Simulation summary

Fr2PuO4 [I4/mmm] by r²SCAN+U → first-neighbor distance r(Pu–O) 1.87 Å, first-neighbor distance r(Fr–O) 3.17 Å
La4SSe7 [P1] by r²SCAN+rVV10 → shortest Se–Se distance 2.47 Å, first-neighbor distance r(La–S) 2.95 Å, first-neighbor distance r(La–Se) 3.00 Å
Ba6GaBr5 [C2/m] by r²SCAN+rVV10 → first-neighbor distance r(Ba–Ga) 3.22 Å, first-neighbor distance r(Ba–Br) 3.34 Å
dithulium trisulfide [Ia-3] by DFT (r2SCAN) → first-neighbor distance r(Tm–S) 2.69 Å